With TASK, we obtain for Mo2CoGe [F-43m] (on the lattice of Fe2CoGe) a density of states within about 0.2 eV of the Fermi energy of 0.548 states/eV per atom, a Fermi velocity averaged over the Fermi surface of 3.485 10⁵ m/s, a spin polarisation near the Fermi level of 69.60 % and a maximum spin magnetic moment on a single atom of 0.728 μB.
Calculations on SrPdBr6 [R-3] with PBEsol yield an enthalpy of formation of -1.0 eV atom⁻¹.
Calculations on Pd2AgSn intermetallic [P4/mmm, #123] with r2SCAN (remark: doubtful: it relaxed to a cell whose proportions differ from the given one's by over 8%) yield a density of states within about 0.2 eV of the Fermi energy of 0.454 states/eV per atom and a Fermi velocity averaged over the Fermi surface of 5.896 10⁵ m/s.
Calculations on Ga2CuIr2CrTi2 [P-4m2, #115] with MACE-MPA-0 (machine-learned potential) yield a volume per atom of 14 Å3/atom.